Calculated properties

Compound	Symmetry	System	Method	Density of states within about 0.4 eV of the Fermi level [states/eV per atom]
trigonal barium scandium hafnium oxide (Ba3ScHf2O9)	P-3m1	neutral hafnium-site vacancy (VHf), 30-atom host supercell	r2SCAN+D3(BJ)-ATM+SOC	0.944